Simulation summary

At the RPBE//rev-vdW-DF2 level, the conversion of adsorbed CHCHCHC and adsorbed oxygen into adsorbed CCHCHC and adsorbed OH on Ni(111) shows an activation barrier from the separately adsorbed reactants of 1.29 eV.

At the LAK on r2SCAN geometries level, an O atom (neighbours Zn at 1.92 Å (which has 4 O), Zn at 1.99 Å (4 O), In at 2.03 Å (4 O), Zn at 2.32 Å (4 O); 3.57 Å from the defect) at an O vacancy holding one H (charge 0; as H on metal; the missing O was bonded to 2 In and 2 Zn; nearest metals In at 1.8 Å, In at 2.2 Å, Zn at 2.3 Å, Zn at 2.5 Å and Ga at 4.0 Å) in low-density a-InGaZnO4 (ρ = 5.24 g/cm³) (remark: a learned potential made the glass; this form is never the stable one in HSE06) shows a net s spin on the atom (in its PAW sphere) of 0.005 electrons and a net p spin on the atom (in its PAW sphere) of 0.055 electrons.

According to HISS, an O vacancy near the interface of SiO2 on the polar faces of GaN (3.6 Å into the amorphous SiO2 from interface 1, the Ga face, (0001), of GaN against SiO2, at a site bonded to 2 Si) (remark: one site in one model; shallow levels aren't counted; a nearby site is lower; a lower state of another sort isn't counted) has a stable charge with the Fermi level at the VBM of GaN of 2 e and a stable charge with the Fermi level at the CBM of GaN of 0.00 e.

At the HSE06 level, W substituting for Pt in free-standing monolayer 1T-PtSe2 shows a most stable charge with Fermi level in mid gap of 0.00 e, a highest stable charge of 1 e and a lowest stable charge of -1 e.